Computed values

alpha-W, substitutional Ge (Ge(W))
functional: RPBE
remark: the same calculation in PBEsol missed its lab check
one third of the trace of the isotropic elastic dipole tensor, Tr(P)/3 (positive if the defect expands the lattice): -2.0 eV

Ga1 In1 O4 Zn1 (No. 10), H–Li defect pair (H(i)–Li(Zn)), cation-ordered cell, M = 1 μB at charge +1, M = 0 μB at charge 0
functional: HISS
remark: from an extrapolated curve; such barriers missed their lab check, and real ones can be far lower
non-radiative electron-capture barrier by Marcus theory, starting from charge state +1: 0.86 eV
classical hole trapping barrier from configuration-coordinate potential energy curves, defect charge 0 before capture: 0.06 eV
hole capture barrier from Marcus theory (initial charge state 0): 0.07 eV

gaseous Mo(PhEt)(CO)2, name: dicarbonyl(ethylbenzene)molybdenum
functional: ωB97M-V without VV10//ωB97X-D3(BJ)
remark: not checked against measurements
rotationally averaged electronic polarisability in the static limit: 24.3 Å^3

Al1 Ru1 (No. 221), Al excess of 0.2 at.%
functional: PBEsol + transition-state theory with r²SCAN vibrations
remark: the same calculation in r2SCAN missed its lab check on diffusion in compounds; uses lower magnetic states in which it wasn't relaxed; a lower path may exist
Arrhenius activation energy of the Ru net-transport diffusion coefficient (not the tracer one) at 300 °C: 3.23 eV
base-10 logarithm of the net-transport diffusion coefficient of ruthenium, as distinct from its tracer value, in cm²/s at 100 °C: -46.7
base-10 logarithm of the net-transport diffusion coefficient of ruthenium, as distinct from its tracer value, in cm²/s at 300 °C: -31.5
base-10 logarithm of the net-transport diffusion coefficient of ruthenium, as distinct from its tracer value, in cm²/s at 400 °C: -27.3

tetragonal (P42/nmc) ZrO2:Ca with Ca at a cation-site fraction of 6.25% and compensating V_O at an O-site fraction of 3.12%, polar-phase (111) in-plane lattice, ε∥ = +2%, this phase in its lowest-energy epitaxial orientation, single quasirandom Zr30Ca2O62 supercell
functional: GGA-PBEsol
remark: not checked against measurements; the tetragonal cell is distorted, and is tetragonal only on average
tr(ε∞)/3: 5.36

gaseous (CF3)2CO, name: hexafluoroacetone
functional: binary-encounter-Bethe (BEB) theory on Hartree-Fock orbitals with an ωB97M-V threshold
total electron-impact ionization cross section at the peak: 10.4 Å²

Cl at the Σ3 (110) twist grain boundary in bcc Mo, substituting for Mo, 2.37 solute atoms per nm²
functional: LAK + Landauer transport
remark: the same calculation in r2SCAN missed its lab check on pure metals' clean boundaries; the solute changed the boundary's structure; may not be converged
ΔγGB (specific resistance change from the clean GB): 0.4 fΩ m²
specific resistance: 1.19 fΩ m²
average reflection probability R: 57.0 %
ballistic Landauer conductance per unit area: 0.4783 ×10¹⁵ S/m²

non-crystalline In–Ga–Zn oxide with [In]:[Ga]:[Zn] = 2:2:1, O atom (bonded to 2 In, 1 Ga and 1 Zn; 3.95 Å from the defect) at interstitial H (charge -1; as a hydroxyl; nearest metals In at 2.6 Å, In at 2.6 Å, In at 2.7 Å, Ga at 2.8 Å and In at 2.8 Å)
functional: r²SCAN
remark: such values missed their lab check; a learned potential made the glass; it may ionize in a larger cell; metals trap two of the electrons, and in HSE06 such forms are almost never as stable as charge +1
C_Q (e²qQ/h) of ¹⁷O: -1.52 MHz
EFG asymmetry parameter η: 0.79